Pb3In2Br8 (C2/m) / r2SCAN+rVV10 / Pb–Br nearest-neighbor distance: 2.95 angstrom / In–Br nearest-neighbor distance: 3.18 angstrom
In4ZrMg2 (#139) / r²SCAN / Mg–In nearest-neighbor distance: 3.07 angstrom / Zr–In nearest-neighbor distance: 3.07 angstrom
Ag7Au2 (P-31m) / r²SCAN / first-neighbor distance r(Ag–Ag): 2.89 angstrom / Ag–Au nearest-neighbor distance: 2.90 angstrom
C5H8N4O2 (#29) / r2SCAN+rVV10 / H–N nearest-neighbor distance: 1.05 angstrom / C–H nearest-neighbor distance: 1.09 angstrom / C–O nearest-neighbor distance: 1.21 angstrom / first-neighbor distance r(N–N): 1.29 angstrom / C–N nearest-neighbor distance: 1.33 angstrom
CuLi3Na2O4 (#12) / r²SCAN / Cu–O nearest-neighbor distance: 1.85 angstrom / Li–O nearest-neighbor distance: 1.95 angstrom / Na–O nearest-neighbor distance: 2.28 angstrom
Y2RuPt3Si4 (P-4m2) / r²SCAN / Pt–Si nearest-neighbor distance: 2.41 angstrom / Ru–Si nearest-neighbor distance: 2.43 angstrom / Y–Pt nearest-neighbor distance: 3.14 angstrom
κ-NiMo4Hf9 / r²SCAN / Hf–Ni nearest-neighbor distance: 2.57 angstrom / first-neighbor distance r(Mo–Mo): 2.69 angstrom / Hf–Mo nearest-neighbor distance: 2.90 angstrom
Zr3PuCa4N8 (#166) / r²SCAN / Zr–N nearest-neighbor distance: 2.26 angstrom / Pu–N nearest-neighbor distance: 2.32 angstrom / Ca–N nearest-neighbor distance: 2.48 angstrom